{"formula": "InAgP2O6", "sg": "No. 5", "xc": "PBE+D3(BJ)", "mean bond length between the Ag site and its 2 nearest neighbours [Å]": 2.551}